AlCuAg in P3m1, at 6 GPa
functional: LDA
density of states N(E) averaged over approximately EF ± 0.2 eV: 0.288 states/eV per atom
mean Fermi velocity ⟨vF⟩: 9.263 10⁵ m/s

Pd3PtGe4 in Pm, on the lattice of PtNi3Ge4
functional: PBEsol
density of states N(E) averaged over approximately EF ± 0.2 eV: 0.234 states/eV per atom

CaGa2 in P63/mmc, -1% biaxial strain in the (0001) plane
functional: r2SCAN
density of states N(E) averaged over approximately EF ± 0.2 eV: 0.099 states/eV per atom
ΔE vs. the undeformed cell: 1.822 meV per atom
average of the two in-plane principal stresses (tension taken as positive): -1.423 GPa

WP2 in C2/m, -1.2% uniaxial strain along [001]
functional: r2SCAN
density of states N(E) averaged over approximately EF ± 0.2 eV: 0.288 states/eV per atom
ΔE vs. the undeformed cell: 2.168 meV per atom
uniaxial stress (+ tensile, − compressive): -3.685 GPa

Ge-I
functional: PBE
density of states N(E) averaged over approximately EF ± 0.2 eV: 0.015 states/eV per atom

Zr2HfN3 in I4/mmm
functional: PBEsol
density of states N(E) averaged over approximately EF ± 0.2 eV: 0.314 states/eV per atom

LuIr3B2 in P6/mmm
functional: PBEsol
remark: doubtful
density of states N(E) averaged over approximately EF ± 0.2 eV: 0.322 states/eV per atom

InLi2Sb in P4/mmm, +1.6% biaxial strain in the (001) plane
functional: PBEsol
density of states N(E) averaged over approximately EF ± 0.2 eV: 0.297 states/eV per atom

VTiSi2 in Pmmm
functional: PBE
density of states N(E) averaged over approximately EF ± 0.2 eV: 0.709 states/eV per atom
mean Fermi velocity ⟨vF⟩: 3.643 10⁵ m/s

Zn4PbSe5 in I4/mmm, at 4 GPa
functional: vdW-DF
density of states N(E) averaged over approximately EF ± 0.2 eV: 0.146 states/eV per atom

GaAg4Cu2Si in R-3m
functional: TPSS
density of states N(E) averaged over approximately EF ± 0.2 eV: 0.280 states/eV per atom

Si2CGe in Pmm2
functional: r2SCAN
density of states N(E) averaged over approximately EF ± 0.2 eV: 0.101 states/eV per atom